First-principles data

When O trapped at a vacancy of Pt in PtAl2 [Fm-3m] (O next to 3 Al) is calculated with r²SCAN (remark: not checked against measurements; the lowest interstitial has a host atom off its site, which may take a high barrier to reach; in the undisturbed crystal it would dissolve less, bind to vacancies more strongly and perhaps move faster), the binding energy of interstitial O to the vacancy (positive if they attract, without zero-point energy) is 1.80 eV and the binding energy of interstitial O to the vacancy (positive if they attract, with zero-point energy) is 1.80 eV. When the V_Al–O complex in Ti2AlN [P6_3/mmc] (nearest neighbors of O: 3 Ti) is calculated with PBEsol on rescaled r²SCAN geometries (remark: not checked against measurements), the binding energy of interstitial O to the vacancy (positive if they attract, without zero-point energy) is 0.67 eV and the binding energy of interstitial O to the vacancy (positive if they attract, with zero-point energy from r2SCAN) is 0.67 eV.